[vdW-DF2] Mo2Re2S5TeSe2 (No. 6) (remark: doubtful: it includes the strain energy of another functional's geometry): energy of mixing from Mo2Re2S5Te3 and Mo2Re2S5Se3 in the Pm structure = 11.07 meV/atom